Computed values

Q: What does r2SCAN+rVV10 give for the removal of one surface atom as GaCl3(g) on initially bare amorphous InGaZnO4, after adsorbing 6.0 HCl per nm² (1.16 nm² cell) (remark: not checked against measurements; a rebuilt layer, which a real surface needn't reach; an upper bound; one patch of a glass that a learned potential made)?
A: The energy required for removal at the least strongly held site found, any ligands being taken from the surface is 3.61 eV.